Calculations on Co4RuWSi4 (Cmmm) with r2SCAN+rVV10 (remark: doubtful: the cell and its end members may not have kept one structure) yield an E_mix (ref. Co2WSi2 and Co2RuSi2, both I4/mmm) of 15.31 meV per atom.